compound & case & theory & remark & quadrupole coupling C_Q of ⁶⁷Zn [MHz] & field-gradient asymmetry η \\
\hline
a-InGaZnO$_{4}$ (low density, 5.24 g/cc) & Zn atom (with a share of the trapped electrons; neighbours O at 2.03, 2.13 and 2.15 Å; nearest metal Ga at 2.51 Å; 1.64 Å from the defect) at an O vacancy holding one H (charge -1; as H on metal; the missing O was bonded to 1 Ga and 2 Zn; nearest metals Zn at 1.6 Å, Ga at 1.7 Å, Zn at 2.1 Å, Zn at 2.8 Å and Zn at 3.7 Å) & DFT-r2SCAN & such values missed their lab check; a learned potential made the glass; it may ionize in a larger cell; metals trap two of the electrons, and in HSE06 such forms are almost never as stable as charge +1 & -21.1 & 0.81 \\